Simulation summary

r2SCAN+rVV10 predicts that Ca4GeS5 [P21/m] has a density of 2.74 g/cm³, an energy above competing phases of 34 meV/atom and a cohesive energy of 4.85 eV/atom. r2SCAN meta-GGA predicts that La2MgO4 [Cmce] has a density of 6.32 g/cm³, an energy above competing phases of 35 meV/atom and a cohesive energy of 6.44 eV/atom.